{"compound": "Nb3B4", "space_group": "Immm", "system": "(001) surface", "method": "r²SCAN", "surface formation energy [J m⁻²]": 3.2}
{"compound": "AgCuZnSiTe4", "space_group": "I-4", "method": "HSE06", "calculated Eg^dir [eV]": 0.95, "calculated band gap with SOC [eV]": 0.72}